r2SCAN meta-GGA predicts that ScAu<sub>6</sub>Zn<sub>6</sub> in Immm has a Sc 3d PDOS at E<sub>F</sub> (states/eV/Sc atom) of 1.07, an Au 5d PDOS at E<sub>F</sub> (states/eV/Au atom) of 0.067 and a Zn 3d PDOS at E<sub>F</sub> (states/eV/Zn atom) of 0.007.